Calculated properties

Formula	Case	Theory	Remark	Result
ZrO<sub>2</sub> in the tetragonal P42/nmc structure with Sc replacing 6.25% of the cations and H replacing 3.12% of the anions	zero pressure, one Zr<sub>30</sub>Sc<sub>2</sub>O<sub>62</sub>H<sub>2</sub> SQS	r2SCAN+rVV10	not checked against measurements	VRH bulk modulus 186 GPa; VRH shear modulus 74 GPa
amorphous In-Zn-O with In:Zn = 1:2	In atom (bonded to 5 O; to 4 O without the defect; 3.88 Å from the defect) at interstitial H (charge -1; as a hydroxyl; nearest metals Zn at 2.4 Å, Zn at 2.4 Å, In at 2.6 Å, In at 2.7 Å and Zn at 2.7 Å)	DFT (r2SCAN)	not checked against measurements; a learned potential made the glass; it may ionize in a larger cell; metals trap two of the electrons, and in HSE06 such forms are almost never as stable as charge +1; includes a lasting rearrangement of the glass; without the cell's charged background, about 0.2 eV higher per unit of positive charge; with the core hole its sign may differ	initial-state contribution to the In 1s binding energy shift from the average over In atoms in the defect-free film -0.22 eV; initial-state ΔBE(In 1s) vs. the same atom without the defect -0.37 eV
cation-anion co-doped m-HfO<sub>2</sub> (P21/c), Y on 6.25% of cation sites, H on 3.12% of anion sites	zero pressure, one Hf<sub>30</sub>Y<sub>2</sub>O<sub>62</sub>H<sub>2</sub> SQS	DFT (PBEsol)	-	one third of the trace of the static dielectric tensor at fixed strain 17.8; lowest principal static dielectric constant at constant strain 14.8; median principal value of the static relative permittivity tensor, constant strain 18.4; largest principal static ε<sub>r</sub> at constant strain 20.1
Pd at the Rh/β-Si<sub>3</sub>N<sub>4</sub> coincidence phase boundary, (111) plane of Rh against (0001) plane of β-Si<sub>3</sub>N<sub>4</sub>	solute coverage 1 atom per 1.56 nm², 25:3 coincidence cell, 30° rotation, Si<sub>3</sub>N<sub>4</sub> strained 2% and 2%	DFT (PBEsol)	not checked against measurements; an idealized interface, with no sites tried inside the Si3N4	segregation energy at the most stable site, relative to a substitutional site in bulk Rh (negative = favorable segregation) -0.51 eV